{"compound": "Mo₂AsS₂(110)", "space_group": "P2₁/m, no. 11", "system": "d_slab = 11.2 Å", "method": "SevenNet-l3i5 (machine-learned potential)", "remark": "doubtful: the cell's symmetry or starting geometry may have kept it from a lower structure", "surface energy [J/m2]": 1.49}
{"compound": "Sr₂AgGa(010)", "space_group": "Amm2, no. 38", "system": "d_slab = 4.5 Å", "method": "HSE", "remark": "doubtful: it includes the strain energy of another functional's geometry", "surface energy [J/m2]": 0.52}
{"compound": "SrAg₄(100)", "space_group": "I4/mmm, no. 139", "system": "d_slab = 8.6 Å", "method": "PET-OMAD-S (machine-learned potential)", "surface energy [J/m2]": 0.77}
{"compound": "La₂Sb(001)", "space_group": "Pnma, no. 62", "system": "d_slab = 5.2 Å", "method": "GGA-PBEsol", "surface energy [J/m2]": 0.89}
{"compound": "TaCu₂Zn₃(110)", "space_group": "P4/mmm, no. 123", "system": "d_slab = 4.0 Å", "method": "r²SCAN", "surface energy [J/m2]": 1.62}
{"compound": "La₃RhAl₃Ge₂(10-10)", "space_group": "P-62m, no. 189", "system": "d_slab = 12.5 Å", "method": "r²SCAN", "surface energy [J/m2]": 0.98}
{"compound": "Sr₂In₃(100)", "space_group": "Fdd2, no. 43", "system": "d_slab = 5.6 Å", "method": "PET-OMAD-S (machine-learned potential)", "surface energy [J/m2]": 0.62}
{"compound": "TaRu5", "space_group": "P-62m", "system": "(10-10) surface, 12.3 Å film", "method": "GGA-PBEsol", "surface energy [J/m2]": 3.35}
{"compound": "Cu₂SnTe₃(010)", "space_group": "Imm2, no. 44", "system": "d_slab = 6.4 Å", "method": "HSE", "remark": "doubtful: it includes the strain energy of another functional's geometry", "surface energy [J/m2]": 0.24}
{"compound": "Sr3Au2Ge2", "space_group": "C2/m", "system": "(001) surface, 14.5 Å film", "method": "optPBE-vdW", "remark": "doubtful: it includes the strain energy of another functional's geometry", "surface energy [J/m2]": 0.83}
{"compound": "RaO(110)", "space_group": "Fm-3m, no. 225", "system": "d_slab = 22.1 Å", "method": "PET-MAD-S 1.6 (machine-learned potential)", "surface energy [J/m2]": 0.57}
{"compound": "Mn2Pd3Au6", "space_group": "C2/m", "system": "(001) surface, 9.8 Å film", "method": "optB86b-vdW", "remark": "doubtful: it includes the strain energy of another functional's geometry", "surface energy [J/m2]": 1.71}
{"compound": "CsI₂Br(001)", "space_group": "Pnma, no. 62", "system": "d_slab = 9.7 Å", "method": "r²SCAN", "surface energy [J/m2]": 0.11}
{"compound": "Pt3Sn4", "space_group": "C2/m", "system": "(001) surface, 16.2 Å film", "method": "mBEEF", "remark": "doubtful: it includes the strain energy of another functional's geometry", "surface energy [J/m2]": 0.80}
{"compound": "ordered Cd₀.₂₅Zn₀.₇₅O(100)", "space_group": "I-42m, no. 121", "system": "d_slab = 9.4 Å", "method": "HSE", "surface energy [J/m2]": 1.98}
{"compound": "AgSn₂Bi(100)", "space_group": "P2₁/m, no. 11", "system": "d_slab = 7.9 Å", "method": "r²SCAN", "remark": "doubtful: it includes the strain energy of another functional's geometry", "surface energy [J/m2]": 0.31}
{"compound": "HfPtPdCu", "space_group": "I-4m2", "system": "(100) surface, 9.9 Å film", "method": "LDA", "remark": "doubtful: it includes the strain energy of another functional's geometry", "surface energy [J/m2]": 2.51}
{"compound": "CaMgAu₂(110)", "space_group": "P4/mmm, no. 123", "system": "d_slab = 4.8 Å", "method": "GGA-PBEsol", "surface energy [J/m2]": 0.77}
{"compound": "Sc4Pt2AuAg", "space_group": "R-3m", "system": "(11-20) surface, 11.7 Å film", "method": "MACE-MPA-0 (machine-learned potential)", "surface energy [J/m2]": 0.96}
{"compound": "Ni₂AuSn(101)", "space_group": "I4/mmm, no. 139", "system": "d_slab = 4.4 Å", "method": "HSE", "remark": "doubtful: it includes the strain energy of another functional's geometry", "surface energy [J/m2]": 1.11}
{"compound": "MoCuAl₄(101)", "space_group": "P4/mmm, no. 123", "system": "d_slab = 10.1 Å", "method": "r²SCAN", "surface energy [J/m2]": 1.42}
{"compound": "RhPt₂Ge₄(010)", "space_group": "C2/m, no. 12", "system": "d_slab = 5.0 Å", "method": "SevenNet-0 (machine-learned potential)", "surface energy [J/m2]": 0.90}
{"compound": "Ca₃Mg₄Y₂(10-11)", "space_group": "P-3m1, no. 164", "system": "d_slab = 12.9 Å", "method": "LDA", "remark": "doubtful: it includes the strain energy of another functional's geometry", "surface energy [J/m2]": 0.85}
{"compound": "LaAs₂(001)", "space_group": "P2₁/c, no. 14", "system": "d_slab = 15.2 Å", "method": "GGA-PBEsol", "surface energy [J/m2]": 1.03}